Calculated properties

| Formula | Space group | System | Theory | Remark | Result |
|---|---|---|---|---|---|
| θ-Al2O3 | C2/m | F-on-O substitution adjacent to a N-on-O substitution, charge +1, spin 1/2, on the O site with 3 Al at a mean 1.83 Å and the O site with 3 Al at a mean 1.79 Å, about C1 symmetry, nucleus: Al with 4 O at 1.86 to 1.99 Å and 1 N at 1.88 Å, 1.88 Å from the atom with the most spin | DD-PBE0 on HSE06 geometries | the sign means little, as η is near 1 | e²qQ/h of ²⁷Al -12.0 MHz |
| 2H-AlN | - | Ca-on-Al substitution, charge +1, spin 1, about Cs symmetry, nucleus: Al with 4 N at 1.85 to 1.91 Å, 1.91 Å from the atom with the most spin, mean of 2 alike | DD-PBE0 on HSE06 geometries | - | e²qQ/h of ²⁷Al 6.46 MHz; net spin within the atom's Voronoi cell -0.005 electrons |